DFT results

PBEsol run on Mg3ZnSn2O8 (No. 166) finished: density ρ = 5.267 g/cm^3, mean nearest-neighbour (NN) spacing = 2.004 Å, lattice parameter along the a axis = 6.090 Å, length of lattice vector c = 14.83 Å, Sn-site bond length averaged over the 4 nearest neighbours = 1.972 Å
PBEsol run on H4MnO2Br2 (C2/m), +3% uniaxial strain along [010] (remark: not the ground state) finished: volume per atom = 14.4 Å³/atom
r²SCAN run on Sc2GeSiO7 (No. 12), C2/m ordering, 100% unlike pairs finished: computed band gap = 5.10 eV
PBE run on Hf5V4Fe11 (No. 87) finished: lattice parameter along the a axis = 9.527 Å, length of lattice vector c = 6.020 Å
PBE run on Zr2CN (No. 12), ε_biax = +3.6% in the (001) plane finished: maximum first-shell Zr–neighbour separation r_max = 2.447 Å, strain component in the direction normal to (001) = -1.701 %
PBEsol run on NiAl2 (P-3m1), +1% biaxial strain in the (0001) plane finished: volume per atom = 13.7 Å³/atom
PBEsol run on IrNiGe2 (No. 31), ε_biax = +2% in the (001) plane finished: maximum first-shell Ge–neighbour separation r_max = 2.565 Å, strain component in the direction normal to (001) = -2.325 %
r²SCAN run on CoIr2RuSi4 (Pm), at 6 GPa finished: volume per atom = 12.9 Å³/atom
PBEsol run on GeSi2O6 (No. 21), +1.6% [001] uniaxial strain, lateral dimensions fixed finished: energy relative to the unstrained structure = 1.745 meV/atom, uniaxial stress (+ tensile, − compressive) = 2.613 GPa
revPBE run on HgRuP2 (No. 160) finished: electronic density of states near the Fermi level (within about 0.2 eV) = 0.764 states/eV per atom, average electron speed at the Fermi level = 3.856 10⁵ m/s
SevenNet-0 (machine-learned potential) run on ZrW2TiSi4 (No. 25), ε_biax = +0.5% in the (100) plane finished: energy relative to the unstrained structure = 0.474 meV/atom, average of the two in-plane principal stresses (tension taken as positive) = 0.939 GPa
PBE run on Ag2I3 (No. 167) finished: lattice parameter along the a axis = 7.485 Å, length of lattice vector c = 20.36 Å, density ρ = 6.016 g/cm^3, mean nearest-neighbour (NN) spacing = 2.982 Å, distance from silver to the closest atom in its first coordination shell = 2.982 Å, maximum first-shell Ag–neighbour separation r_max = 3.020 Å
PBEsol run on FePtNi2 (No. 51), +1.2% [100] uniaxial strain finished: maximum first-shell Fe–neighbour separation r_max = 2.769 Å, average Poisson strain = -0.368 %
MACE-MPA-0 (machine-learned potential) run on Au4Al5Ga3 (No. 111), P-42m ordering, 58% unlike pairs (remark: without LO-TO splitting) finished: highest-frequency Γ mode without LO–TO splitting = 285 cm^-1
AM05 run on δ-tungsten mononitride (No. 187) finished: electronic density of states near the Fermi level (within about 0.2 eV) = 0.484 states/eV per atom, average electron speed at the Fermi level = 7.428 10⁵ m/s, direction-averaged ωp = 8.537 eV, basal-plane Drude plasma energy ħω_p = 8.294 eV, c-axis unscreened plasma energy = 9.005 eV, (ρλ)_avg over directions = 5.212 10⁻¹⁶ Ω m²
PBEsol run on In2Ga2AlN5 (No. 44) finished: computed minimum direct energy gap = 0.878 eV
GFN1-xTB (tight binding) run on CGeSi14 (No. 111) (remark: without LO-TO splitting) finished: highest-frequency Γ mode without LO–TO splitting = 485 cm^-1
PET-OMAD-S (machine-learned potential) run on NbMo3 (R-3m) finished: enthalpy of formation = -0.06 eV/atom
PBEsol run on Cd3HgSe4 (No. 166) finished: enthalpy of formation = -0.37 eV/atom
PBEsol run on YScSi2O7 (No. 5), ε_biax = +2.4% in the (001) plane (remark: doubtful) finished: conduction-band effective mass = 1.94 m_0
PBE0@PBE run on Sb4Se3SI4 (No. 6), +2% [100] uniaxial strain finished: computed minimum direct energy gap = 2.663 eV
PBE run on Pt3NiGe2Si2 (No. 6), +2.4% biaxial strain parallel to (001), zero out-of-plane strain finished: electronic density of states near the Fermi level (within about 0.2 eV) = 0.292 states/eV per atom, energy relative to the unstrained structure = 17.57 meV/atom, average of the two in-plane principal stresses (tension taken as positive) = 7.263 GPa
PET-MAD-S 1.6+D3(BJ) (machine-learned potential) run on KAgTe (No. 129), +1.5% [100] uniaxial strain, lateral dimensions fixed finished: energy relative to the unstrained structure = 1.022 meV/atom, uniaxial stress (+ tensile, − compressive) = 0.748 GPa
HSE06+D3(BJ) run on Zn3InAlO6 (No. 160), +2% [0001] uniaxial strain, lateral dimensions fixed finished: computed band gap = 2.96 eV
PBE+D3(BJ) run on sulphotsumoite (Bi3Te2S), -2.4% biaxial strain parallel to (0001), zero out-of-plane strain finished: lowest optical-branch frequency at the BZ center (negative for an imaginary mode) = 22.29 cm^-1
PBE0 run on Al4SbAs3 (No. 215), ε_biax = +2.25% in the (001) plane finished: computed minimum direct energy gap = 1.944 eV
LAK run on CdZn3O4 (No. 115) finished: enthalpy of formation = -1.67 eV/atom
PBEsol run on Al3PAsSb (P3m1) finished: lowest optical-branch frequency at the BZ center (negative for an imaginary mode) = 51.54 cm^-1
revTPSS run on HfSi2CGe2 (No. 156) finished: computed band gap = 0.00 eV
PBEsol run on Ti2W3CN4 (No. 156), ε_biax = -1.5% in the (0001) plane finished: lattice parameter along the a axis = 2.826 Å, length of lattice vector c = 13.97 Å, density ρ = 12.29 g/cm^3, mean nearest-neighbour (NN) spacing = 2.126 Å, distance from titanium to the closest atom in its first coordination shell = 2.102 Å, maximum first-shell Ti–neighbour separation r_max = 2.187 Å
PBEsol run on ruthenium monosilicide (RuSi) (No. 198), lattice fixed to that of FeSi finished: mean nearest-neighbour (NN) spacing = 2.282 Å, Ru-site bond length averaged over the 13 nearest neighbours = 2.521 Å
MACE-MPA-0+D3(BJ) (machine-learned potential) run on Sn2S3Se (No. 156) finished: lowest optical-branch frequency at the BZ center (negative for an imaginary mode) = 27.95 cm^-1